* S-alloyed anatase TiO2 with 1 S on the O sublattice per 8 formula units, stress-free, space group P1, the ideal anatase cell's axes a ≤ b: r²SCAN+rVV10 (remark: not checked against measurements; functionals give different space groups; the cell is polar, so this may be a frozen ferroelectric's response; includes local shifts around the defects) P_ionic from formal oxidation states 13.9 μC/cm2
* clean GaAs(111)A-2×2, reaction SiH4(g) → SiH3* + H* (dissociative adsorption; SiH3 goes to the As atom and H to the Ga atom) at two bonded surface atoms (bare Ga and bare As), 1.66 nm² cell: r²SCAN+rVV10 d(Si–As) at the TS (bond formed) 2.37 Å, d(H–Ga) at the TS (bond formed) 1.62 Å, d(Si–H) at the TS (bond cleaved) 2.17 Å, νi(TS), lower bound 87 1/cm